Calculated properties

* CaMgSeS in Amm2, orthorhombic, -3.6% uniaxial strain along [010]: rSCAN calculated E_g (direct) 3.092 eV
* TlSeS in P2_1/c, monoclinic: PBEsol mean atomic volume 28.4 Å3/atom